According to DFT (r2SCAN), Ba5SrSSe3Te2 in Cm has an εs of 12.8.

At the DFT-LDA level, w-indium(III) nitride ([1-100], [0001] shear strain component = +1.5%) shows an E(ε) − E(0) of 0.520 meV atom⁻¹ and a shear component of the stress tensor of 0.735 GPa.